compound, symmetry, system, method, remark, "min eig(Pij), elastic dipole tensor, q = -1, EF − E_VBM = 0 (positive for expansion) [eV]", "elastic dipole P_mid (intermediate eigenvalue, positive for outward expansion of the crystal), charge -1, EF = VBM [eV]", "P1 in the -1 charge state for EF = Ev (elastic dipole principal values ordered P1 ≥ P2 ≥ P3, positive for dilatation of the crystal) [eV]"
monoclinic HfO2, P21/c, "Si on Hf's site next to interstitial Li, in its lowest form at each charge", DD-r2SCAN, not checked against measurements, 7.7, 10.5, 23.2